First-principles data

compound & symmetry & system & theory & m$_h$* (harmonic average over directions) [m_e] \\
\hline
B$_2$NP & P3m1 & ε$_{biax}$ = -0.75% in the (0001) plane & r2SCAN meta-GGA & 0.295 \\